Calculated properties

We ran RPBE-D3//r2SCAN+rVV10 on MeNH2 adsorbed on α-cristobalite SiO2(101) with 4.9 single silanols per nm² (not dissociated, surface concentration 0.61E14 cm-2) (remark: the same calculation in r2SCAN+rVV10 missed its lab check) and found that its E_ads (negative for stable adsorption) is -0.83 eV.
When SiCl2 on unpassivated, bare Mo(110) (not dissociated, surface concentration 0.89E14 cm-2) is calculated with r2SCAN+rVV10 (remark: this method missed its lab check; at best metastable, as a reacted form is lower in r2SCAN+rVV10), the E_ads (negative for stable adsorption) is -3.47 eV.
We ran rev-vdW-DF2 on CH3C(CH2)OH adsorbed on Ir(111) (remark: this method missed its lab check) and found that its adsorption energy (negative values indicate binding) is -1.58 eV and its formation energy (gas-phase references: CH4, H2O, H2) is 1.77 eV.
We ran optB88-vdW//rev-vdW-DF2 on Si2H6 on the Ni/Si-terminated NiSi(010) surface (b < a < c setting) (remark: the same calculation in rev-vdW-DF2 missed its lab check) and found that its adsorption energy (negative values indicate binding) is -0.86 eV and its formation energy w.r.t. SiH4(g) + H2(g) is -0.73 eV.
When BuOH adsorbed on hydroxylated α-Al2O3(0001), with 15.3 bridging OH per nm² (not dissociated, surface concentration 0.73E14 cm-2) is calculated with r2SCAN+rVV10 (remark: not checked against measurements), the E_ads (negative for stable adsorption) is -0.96 eV.
When SiH4 on an a-Si3N4 slab with 4.3 F and 4.3 NH groups per nm² (not dissociated, surface concentration 0.86E14 cm-2) is calculated with rev-vdW-DF2//r2SCAN+rVV10 (remark: not checked against measurements; one small patch, and a learned potential made the glass; the surface is metastable, as it has a lower form), the E_ads (negative for stable adsorption) is -0.27 eV.
We ran rev-vdW-DF2//r2SCAN+rVV10 on W(CO)6 adsorbed on NH2/NH3-terminated AlN(0001), 3 NH2 and 1 NH3 per 4 top Al atoms (not dissociated, surface concentration 1.00E14 cm-2) (remark: not checked against measurements; the slab has an unscreened polarization field) and found that its E_ads (negative for stable adsorption) is -0.37 eV.
When CF adsorbed on bare Cu(111) (coverage 1.14 per nm², intact) is calculated with vdW-DF2 (remark: the same calculation in r2SCAN+rVV10 missed its lab check), the E_ads (negative for stable adsorption) is -2.61 eV.
When EtOH adsorbed on hydroxylated monoclinic HfO2(001), with 7.6 bridging OH per nm² (not dissociated, surface concentration 0.95E14 cm-2) is calculated with HSE06-D3//r2SCAN+rVV10 (remark: not checked against measurements), the E_ads (negative for stable adsorption) is -1.13 eV.
When CpH adsorbed on Ru(0001), with a full layer of H in fcc hollows (not dissociated, surface concentration 0.99E14 cm-2) is calculated with r2SCAN+rVV10 (remark: not checked against measurements), the E_ads (negative for stable adsorption) is -0.53 eV.
We ran rev-vdW-DF2//r2SCAN+rVV10 on SF6 adsorbed on Si(100)-(2×1), with one H on each dimer atom (coverage 0.85 per nm², intact) (remark: not checked against measurements; at best metastable, as a reacted form is lower in r2SCAN+rVV10) and found that its E_ads (negative for stable adsorption) is -0.19 eV.
When HF on 1L h-BN, free-standing (not dissociated, surface concentration 0.74E14 cm-2) is calculated with ωB97M-V//r2SCAN+rVV10 (remark: not checked against measurements), the E_ads (negative for stable adsorption) is -0.19 eV.